Computed values

When SrIrNi [Imma] is calculated with SevenNet-0 (machine-learned potential), the shear modulus (Hill average) is 28.28 GPa, the Young's modulus (Hill average) is 77.28 GPa, the Poisson's ratio (Hill average) is 0.366, the longitudinal speed of sound in a polycrystal is 3.620 km/s, the transverse speed of sound in a polycrystal is 1.662 km/s and the elastic Debye temperature is 211.6 K.
We ran rVV10 on monoclinic Bi3SbS3Te3 [No. 6] (-2.4% uniaxial strain along [010]) (remark: without LO-TO splitting) and found that its top optical phonon is 223 cm⁻¹.
We ran HSE06 on orthorhombic ordered Mo0.25W0.75 [No. 71] (+1% biaxial strain in the (010) plane) and found that its density of states within about 0.2 eV of the Fermi level is 0.344 states/eV per atom, its mean Fermi velocity is 8.476 10⁵ m/s, its energy relative to the unstrained cell is 5.440 meV/atom and its mean in-plane stress, positive in tension is 5.559 GPa.
We ran r2SCAN on tetragonal NbPd2Al [No. 123] (at 4 GPa) (remark: without LO-TO splitting) and found that its top optical phonon is 326 cm⁻¹.
When cubic ordered Ta0.5Nb0.5Mo [No. 225] is calculated with PBEsol, the lowest optical phonon at the zone centre (negative if imaginary) is 192.6 cm⁻¹, the electron-phonon coupling constant λ is 0.264 and the electrons' mean free path at 300 K is 16.42 nm.
When AlInF4 [C2/c] is calculated with r2SCAN+rVV10, the energy of formation is -3.2 eV per atom.
When rhombohedral Mn2NiMoO6 [No. 146] is calculated with MACE-MPA-0 (machine-learned potential), the lowest optical phonon at the zone centre (negative if imaginary) is -137.7 cm⁻¹.
We ran r2SCAN on rhombohedral AgNaSn2F6 [No. 146] and found that its mean electron mass is 0.75 electron masses.
When tetragonal Au5Pt [No. 123] is calculated with PET-OMAD-S (machine-learned potential) (remark: without LO-TO splitting), the top optical phonon is 162 cm⁻¹.
We ran HSE06 on CaNi3ZnAl [P2/m] (-1.5% uniaxial strain along [100]) and found that its volume is 15 Å³ per atom.
We ran optB88-vdW on orthorhombic Zn2PtAg [No. 47] and found that its volume is 15 Å³ per atom.
When rhombohedral ordered Cd0.6Hg0.4S [No. 160] (-1% uniaxial strain along [0001]) is calculated with SevenNet-l3i5+D3(BJ) (machine-learned potential), the energy relative to the unstrained cell is 0.411 meV/atom and the uniaxial stress, positive in tension is -0.501 GPa.